Calculated properties

Task: estimate the DFT (PBEsol) result for the (001) face of VNiGe (space group P2_1/m, no. 11) (20.1 Å slab).
Answer: work function 4.36 eV

Task: estimate the r2SCAN meta-GGA result for a (110) film of Ti3WIr2 (about 9 Å thick ({110} on the underlying cubic axes), with Co for the outermost Ir).
Answer: work function 4.35 eV

Q: What does r2SCAN meta-GGA give for the (110) face of Fe2PtPdNi2 (space group P4/mmm, no. 123) (3.7 Å slab)?
A: The work function is 4.84 eV.

Q: What does r2SCAN+D3(BJ) give for the (110) face of Nb3Ag2 (space group I4/mmm, no. 139) (7.1 Å slab)?
A: The work function is 4.47 eV.